Al3ZnY2 (#156) | PBEsol | average DOS within approximately ±0.2 eV of the Fermi level 0.430 states/eV per atom | G_VRH 62.02 GPa | VRH-averaged elastic modulus E 147.4 GPa | elastic constant C11 168.1 GPa | elastic constant C12 42.16 GPa | elastic constant C13 47.23 GPa
ordered Sn2CdSe0.5Te2.5 (#156) | PBEsol (remark: without LO-TO splitting) | ω_max(Γ) 135 1/cm
ordered ZnSiP0.5As1.5 (#5), ε_biax = +1% in the (001) plane | r2SCAN | static dielectric constant 12.4
Ta2AuMg (P4/mmm), on the lattice of Ta2AuAl | OFR2 | average DOS within approximately ±0.2 eV of the Fermi level 0.588 states/eV per atom | avg. Fermi velocity v_F 5.264 10⁵ m/s
AuCuAl2O4 (P-6m2), at 4 GPa | r2SCAN | lowest zone-center optical phonon frequency (negative if imaginary) 68.89 1/cm
GeAs2Te4 (#166) | HSE06 | theoretical minimum direct energy gap 0.524 eV
ordered Mg0.5Zn0.5BeS2 (#111) | rSCAN | theoretical energy gap 3.67 eV
MoSi (#129), cell parameters taken from MoAl | PBEsol+DMFT | largest local d moment surviving at long times in the paramagnet 0.072 Bohr magnetons | max. d-shell μ_inst 1.746 Bohr magnetons | quasiparticle mass enhancement 1.095